Calculated properties

With Boltzmann equation in r2SCAN+U, with Mo's mass set to 45, we obtain for MoBO3 [R-3c] (temperature: 300, mass of: Mo, mass: 45.0) (remark: without scattering by spins) a lattice thermal conductivity along the b axis at 300 K (BTE, r2SCAN+U) with the atomic mass of one element modified of 44.71 W/mK and a c-axis lattice thermal conductivity at 300 K from the Boltzmann transport equation in r2SCAN+U with the atomic mass of one element modified of 41.73 W/mK.